Simulation summary

A randomly substituted solid solution of FeSi0.233Ti0.767 (Pm-3m) was studied in r²SCAN, where its mean separation between nearest-neighbor iron and silicon atoms equals 2.48 Å and its mean separation between nearest-neighbor iron and titanium atoms equals 2.51 Å. Within r2SCAN+rVV10, a randomly substituted solid solution of Hf0.1Ti0.9S3 (P2_1/m) is found to have a mean separation between nearest-neighbor hafnium and sulfur atoms of 2.60 Å and a mean separation between nearest-neighbor titanium and sulfur atoms of 2.52 Å. Within r2SCAN+U, a random alloy of Sr0.5Ca0.5V3O7 (Pnma) is found to have a mean separation between nearest-neighbor strontium and oxygen atoms of 2.53 Å and a mean separation between nearest-neighbor calcium and oxygen atoms of 2.44 Å. A randomly substituted solid solution of HgS0.881Te0.119 (P3_221) was studied in r2SCAN+rVV10, where its mean separation between nearest-neighbor mercury and sulfur atoms equals 2.39 Å and its mean separation between nearest-neighbor mercury and tellurium atoms equals 2.65 Å. A random alloy of ZnGe0.375Si0.625P2 (I-42d) was studied in r²SCAN, where its mean separation between nearest-neighbor germanium and phosphorus atoms equals 2.32 Å and its mean separation between nearest-neighbor silicon and phosphorus atoms equals 2.26 Å. A randomly substituted solid solution of LaV0.875Sc0.125O3 (P2_1/c) was studied in r2SCAN+U, where its mean separation between nearest-neighbor vanadium and oxygen atoms equals 2.02 Å and its mean separation between nearest-neighbor scandium and oxygen atoms equals 2.07 Å. Within r²SCAN, a randomly substituted solid solution of Hf0.875Ti0.125O2 (P2_1/c) is found to have a mean separation between nearest-neighbor hafnium and oxygen atoms of 2.14 Å and a mean separation between nearest-neighbor titanium and oxygen atoms of 2.08 Å. A randomly substituted solid solution of SrGa3.6Al0.4O7 (C2/c) was studied in r²SCAN, where its mean separation between nearest-neighbor gallium and oxygen atoms equals 1.84 Å and its mean separation between nearest-neighbor aluminum and oxygen atoms equals 1.77 Å. Within r2SCAN+rVV10, a randomly substituted solid solution of HgSe0.381Te0.619 (P3_221) is found to have a mean separation between nearest-neighbor mercury and selenium atoms of 2.55 Å and a mean separation between nearest-neighbor mercury and tellurium atoms of 2.71 Å. A randomly substituted solid solution of LaV0.25Cr0.75O3 (Pnma) was studied in r2SCAN+U, where its mean separation between nearest-neighbor vanadium and oxygen atoms equals 2.00 Å and its mean separation between nearest-neighbor chromium and oxygen atoms equals 1.98 Å. A randomly substituted solid solution of Nb0.5Sc0.5B2 (P6/mmm) was studied in r²SCAN, where its mean separation between nearest-neighbor niobium and boron atoms equals 2.47 Å and its mean separation between nearest-neighbor scandium and boron atoms equals 2.47 Å. Within r2SCAN+rVV10, a randomly substituted solid solution of Ge0.625Pb0.375Se (Pnma) is found to have a mean separation between nearest-neighbor germanium and selenium atoms of 2.57 Å and a mean separation between nearest-neighbor lead and selenium atoms of 2.87 Å. A randomly substituted solid solution of Zn0.375Mg0.625Al2O4 (Fd-3m) was studied in r²SCAN, where its mean separation between nearest-neighbor zinc and oxygen atoms equals 1.95 Å and its mean separation between nearest-neighbor magnesium and oxygen atoms equals 1.94 Å. A randomly substituted solid solution of Y0.25Pr0.75VO3 (Pnma) was studied in r2SCAN+U, where its mean separation between nearest-neighbor yttrium and oxygen atoms equals 2.47 Å and its mean separation between nearest-neighbor praseodymium and oxygen atoms equals 2.54 Å. A randomly substituted solid solution of ZnAl1.75Ga0.25O4 (Fd-3m) was studied in r²SCAN, where its mean separation between nearest-neighbor aluminum and oxygen atoms equals 1.91 Å and its mean separation between nearest-neighbor gallium and oxygen atoms equals 1.98 Å. A randomly substituted solid solution of In0.75Sc0.25N (P6_3mc) was studied in r²SCAN, where its mean separation between nearest-neighbor indium and nitrogen atoms equals 2.16 Å and its mean separation between nearest-neighbor scandium and nitrogen atoms equals 2.11 Å. Within r²SCAN, a random alloy of Ti2InN0.25C0.75 (P63/mmc) is found to have a mean separation between nearest-neighbor titanium and nitrogen atoms of 2.10 Å and a mean separation between nearest-neighbor titanium and carbon atoms of 2.12 Å. A randomly substituted solid solution of CuAl0.107B0.893Se2 (I-42d) was studied in r²SCAN, where its mean separation between nearest-neighbor aluminum and selenium atoms equals 2.35 Å and its mean separation between nearest-neighbor boron and selenium atoms equals 2.10 Å. A randomly substituted solid solution of V0.5Mg0.5B2 (P6/mmm) was studied in r²SCAN, where its mean separation between nearest-neighbor vanadium and boron atoms equals 2.35 Å and its mean separation between nearest-neighbor magnesium and boron atoms equals 2.40 Å. A randomly substituted solid solution of Hg0.486Zn0.514Se (F-43m) was studied in r2SCAN+rVV10, where its mean separation between nearest-neighbor mercury and selenium atoms equals 2.65 Å and its mean separation between nearest-neighbor zinc and selenium atoms equals 2.46 Å. Within r²SCAN, a randomly substituted solid solution of Pt3In0.75Mn0.25 (Pm-3m) is found to have a mean separation between nearest-neighbor platinum and indium atoms of 2.83 Å and a mean separation between nearest-neighbor platinum and manganese atoms of 2.79 Å. A randomly substituted solid solution of V0.75Nb0.25Pt2 (Immm) was studied in r²SCAN, where its ⟨d_NN(V–V)⟩ equals 2.70 Å, its mean separation between nearest-neighbor vanadium and niobium atoms equals 2.82 Å, its mean separation between nearest-neighbor vanadium and platinum atoms equals 2.75 Å, its ⟨d_NN(Nb–Nb)⟩ equals 2.90 Å and its mean separation between nearest-neighbor niobium and platinum atoms equals 2.77 Å. A randomly substituted solid solution of Sn0.238Ge0.762O2 (P4_2/mnm) was studied in r²SCAN, where its mean separation between nearest-neighbor tin and oxygen atoms equals 2.03 Å and its mean separation between nearest-neighbor germanium and oxygen atoms equals 1.90 Å. Within r2SCAN+rVV10, a randomly substituted solid solution of Bi1.267As0.733Te3 (R-3m) is found to have a mean separation between nearest-neighbor bismuth and tellurium atoms of 3.14 Å and a mean separation between nearest-neighbor arsenic and tellurium atoms of 3.00 Å. A randomly substituted solid solution of Ca0.25Y0.75VO3 (Pnma) was studied in r2SCAN+U (remark: One of its two starts of the spins gave no result, and may have been far lower, so its energies are only upper limits), where its mean separation between nearest-neighbor calcium and oxygen atoms equals 2.49 Å and its mean separation between nearest-neighbor yttrium and oxygen atoms equals 2.42 Å. A random alloy of AgIn0.75Bi0.25Se2 (R-3m) was studied in r²SCAN, where its mean separation between nearest-neighbor indium and selenium atoms equals 2.80 Å and its mean separation between nearest-neighbor bismuth and selenium atoms equals 2.93 Å. Within r²SCAN, a randomly substituted solid solution of Hf0.625Cr0.375O2 (P2_1/c) is found to have a mean separation between nearest-neighbor hafnium and oxygen atoms of 2.12 Å and a mean separation between nearest-neighbor chromium and oxygen atoms of 2.02 Å. A randomly substituted solid solution of Sr2V0.25Mn0.75O4 (I4/mmm) was studied in r2SCAN+U, where its mean separation between nearest-neighbor vanadium and oxygen atoms equals 1.89 Å and its mean separation between nearest-neighbor manganese and oxygen atoms equals 1.94 Å. A randomly substituted solid solution of Mo0.75Zr0.25S2 (R3m) was studied in r2SCAN+rVV10, where its mean separation between nearest-neighbor molybdenum and sulfur atoms equals 2.42 Å and its mean separation between nearest-neighbor zirconium and sulfur atoms equals 2.54 Å. Within r²SCAN, a randomly substituted solid solution of Mg0.5Zn0.5V2O6 (C2/m) is found to have a mean separation between nearest-neighbor magnesium and oxygen atoms of 2.13 Å and a mean separation between nearest-neighbor zinc and oxygen atoms of 2.13 Å. A randomly substituted solid solution of Fe1.75In0.25O3 (R-3c) was studied in r2SCAN+U, where its mean separation between nearest-neighbor iron and oxygen atoms equals 2.04 Å and its mean separation between nearest-neighbor indium and oxygen atoms equals 2.15 Å. Within r²SCAN, a randomly substituted solid solution of Ti0.5V1.5GaC (P6_3/mmc) is found to have a mean separation between nearest-neighbor titanium and carbon atoms of 2.09 Å and a mean separation between nearest-neighbor vanadium and carbon atoms of 2.02 Å.